Simulation summary

crystal	space group	functional	result
Y2NiIrB2N2	P-4m2	DFT (r2SCAN)	shear modulus of elasticity 113 GPa; Young's modulus E 286 GPa; Poisson's ratio 0.27; crystal density 8.25 g/cm3; bulk modulus (K) 209 GPa; universal elastic anisotropy index 0.28
TiNi4Pt	F-43m	DFT (r2SCAN)	interband imaginary permittivity ε″ at 3 eV 19; interband imaginary permittivity ε″ at 5 eV 6.2
MoPd6Cu	P4/mmm	DFT (r2SCAN)	number of electrons in occupied 4d states per Mo atom 5.0; centroid of the occupied Mo 4d PDOS (E_F = 0) -3.18 eV; number of electrons in occupied 4d states per Pd atom 9.3; centroid of the occupied Pd 4d PDOS (E_F = 0) -3.03 eV; number of electrons in occupied 3d states per Cu atom 9.8; centroid of the occupied Cu 3d PDOS (E_F = 0) -1.89 eV
La2BeSiN	P21/m	DFT (r2SCAN)	resistivity–mean free path product along the worst axis 76.5 ×10⁻¹⁶ Ω m²